Calculated properties

Compound & Space group & System & Method & Remark & Result & experiment \\
\hline
TaMo$_3$S$_4$Se$_4$ & P3m1, no. 156 & - & GFN1-xTB (tight binding) & doubtful: it relaxed to a cell whose proportions differ from the given one's by over 8% & density of states within about 0.4 eV of the Fermi level 0.270 states/eV per atom & - \\
Hf6C5N & P-3m1 & - & LAK & - & density of states within about 0.4 eV of the Fermi level 0.124 states/eV per atom & - \\
TaWMo$_2$Si$_8$ & I$\bar{4}$m2, no. 119 & +3% biaxial strain parallel to (001), zero out-of-plane strain & DFT (PBE) & doubtful: the average over energy may be far from the value at the Fermi level itself, and can even change the other way & density of states within about 0.4 eV of the Fermi level 0.261 states/eV per atom & - \\
orthorhombic PtSi & Pnma & - & DFT (PBE) & - & density of states within about 0.4 eV of the Fermi level 0.243 states/eV per atom & - \\
Na$_4$Pd$_3$AuPb$_4$ & C222, no. 21 & - & DFT (PBEsol) & - & density of states within about 0.4 eV of the Fermi level 0.359 states/eV per atom & - \\
VFe & Cmmm, no. 65 & at the lattice parameters of MoFe & PBE+rVV10L & - & density of states within about 0.4 eV of the Fermi level 1.069 states/eV per atom; largest spin moment on one atom 1.939 μB & unstrained VFe (Pm-3m): ordered moment 0.9 μB (for Fe, ordered alloy, sublattice average, slight atomic disorder, neutron diffraction) \\
Co9S8 & Fm-3m & - & DFT-LDA & - & density of states within about 0.4 eV of the Fermi level 0.412 states/eV per atom & - \\
Na4Fe3ZnAs4 & Pmm2 & - & TPSS & - & density of states within about 0.4 eV of the Fermi level 0.538 states/eV per atom; spin polarisation near the Fermi level -26.09 %; largest spin moment on one atom 2.634 μB & - \\
HfTa$_3$O$_8$ & Immm, no. 71 & - & DFT-LDA & - & density of states within about 0.4 eV of the Fermi level 0.434 states/eV per atom & - \\
BiRuO$_3$ & R3m, no. 160 & - & DFT (PBE) & - & density of states within about 0.4 eV of the Fermi level 0.620 states/eV per atom & - \\
Ti$_3$Nb$_2$Al$_3$ & P6$_3$/mcm, no. 193 & - & vdW-DF-C09 & - & density of states within about 0.4 eV of the Fermi level 0.867 states/eV per atom & - \\
NbVN$_2$ & Imm2, no. 44 & - & DFT (r2SCAN) & - & density of states within about 0.4 eV of the Fermi level 0.147 states/eV per atom; energy relative to the Pmm2 order -21.27 meV/atom & - \\
VNb$_2$TaO$_8$ & Cmm2, no. 35 & ε$_{biax}$ = -1.5% in the (001) plane & DFT (PBEsol) & - & density of states within about 0.4 eV of the Fermi level 0.493 states/eV per atom; spin polarisation near the Fermi level 30.21 %; largest spin moment on one atom 1.971 μB; energy relative to the unstrained cell 5.710 meV/atom; mean in-plane stress, positive in tension -5.065 GPa & - \\
In$_4$B$_2$N$_3$P$_3$ & P3m1, no. 156 & - & DFT-LDA & - & density of states within about 0.4 eV of the Fermi level 0.195 states/eV per atom & - \\
ordered Zr$_{0.5}$Ti$_{0.5}$N & Cmmm, no. 65 & +1% biaxial strain parallel to (010), zero out-of-plane strain & DFT (PBEsol) & - & density of states within about 0.4 eV of the Fermi level 0.391 states/eV per atom; energy relative to the unstrained cell 4.099 meV/atom; mean in-plane stress, positive in tension 6.218 GPa & - \\
AlB$_5$N$_4$As$_2$ & P3m1, no. 156 & at the lattice parameters of AlB$_5$N$_4$P$_2$ & vdW-DF-cx & - & density of states within about 0.4 eV of the Fermi level 0.273 states/eV per atom & - \\